Formula & Space group & Case & Functional & Result \\
\hline
HfO2: the (−111) surface of monoclinic HfO2 with 1 C, 2 F and 3 H added, structure 6802c0 & - & - & PBEsol & ΔE vs. initial structure -5.72 eV \\
CsPb$_2$Cl$_9$ & P6$_3$/mmc & - & DFT-HSE06 & theoretical bandgap energy 2.2 eV \\
Ir$_2$BeAl & Fm$\bar{3}$m & (110) face & DFT-r2SCAN & work function φ 5.0 eV \\
Sr$_2$CuSi & P6$_3$/mmc & - & r2SCAN+rVV10 & formation energy -0.3 eV per atom \\